First-principles data

Hg2CuTi-type Mn2CoGa, molybdenum-for-manganese substitution (next to 4 Co and 4 Mn), 1/16 substitution by PET-OMat-S (machine-learned potential) => substitution energy 0.20 eV
Ca5 In1 [#123], magnesium-for-indium substitution, 1/4 substitution by hybrid DFT (HSE06) => substitution energy 0.79 eV
Sn1 Ti2 [#194], aluminum-for-tin substitution, 1/12 substitution by PET-OMAD-S (machine-learned potential) => substitution energy 0.30 eV
CsClF2 [C2/m], Br substituting for Cl, 1 in 8 by hybrid DFT (HSE06) => substitution energy -0.46 eV
magnesium heptaboride [#12], oxygen-for-boron substitution (site 1 of 5), 1/56 substitution by DFT-LDA (remark: doubtful: it includes the strain energy of another functional's geometry) => substitution energy 0.67 eV
Mn2IrCo2NiGa2 [P-4m2], Fe substituting for Ni, 1 in 4 by MACE-MPA-0 (machine-learned potential) => substitution energy 0.42 eV
Ti4TaAl5 [P4/mmm], In substituting for Al (site 2 of 3), 1 in 20 by DFT (PBEsol) => substitution energy 0.68 eV
Hf3 N7 Zr4 [#146], phosphorus-for-nitrogen substitution (site 2 of 3), 1/14 substitution by hybrid DFT (HSE06) => substitution energy 3.10 eV